{"formula": "argutite (germanium dioxide)", "xc": "HSE06", "net moment [μB/atom]": 0.00}
{"formula": "Zn2HfO4", "sg": "P4122", "xc": "r2SCAN", "net moment [μB/atom]": 0.00}
{"formula": "ScBP2", "sg": "I-42d", "xc": "r2SCAN", "net moment [μB/atom]": 0.00}
{"formula": "MgTi2Au", "sg": "Pmmm, orthorhombic", "xc": "r2SCAN", "net moment [μB/atom]": 0.00}
{"formula": "VPt2Al3", "sg": "R-3m, rhombohedral", "xc": "r2SCAN", "remark": "the magnetic order is undecided", "net moment [μB/atom]": 0.14}
{"formula": "La4Sb3As", "sg": "Pm-3m", "xc": "r2SCAN+rVV10", "net moment [μB/atom]": 0.00}
{"formula": "La3Ag3Al2", "sg": "P21/m", "xc": "r2SCAN", "remark": "the magnetic order is undecided", "net moment [μB/atom]": 0.05}
{"formula": "Nd2CoMnO6", "sg": "C2/m, monoclinic", "xc": "r2SCAN+U", "remark": "4f moments left out", "net moment [μB/atom]": 0.60}